Simulation summary

As measured, BaMnO3 (hexagonal, P63/mmc) has an ordered moment of 3 μB (for Mn, 1.8 K). When BaMnO$_{3}$ (space group R3m) is calculated with DD-RSH-CAM, the calculated widest gap near the Fermi level is 4.136 eV, the calculated gap between filled and empty levels is 4.136 eV and the largest spin moment on one atom is 3.019 μB.